First-principles data

## hydrogen-covered germanium (111) surface, neutral Se atom on Ge's site, surface cell area 1.25 nm²
r²SCAN+rVV10 results
average selenium–host bond length in the first atomic layer of the surface: 2.66 Å
⟨d(Se–host)⟩, layer 4: 2.61 Å
mean length of the Se atom's bonds to the host (in the eighth atomic layer): 2.61 Å
mean Se–host bond length at a top-layer site stripped of its H: 2.52 Å